Simulation summary

Q: What does r²SCAN give for amorphous SnO2 (remark: a learned potential made the glass)?
A: The mean tin–oxygen bond length is 2.082 angstrom.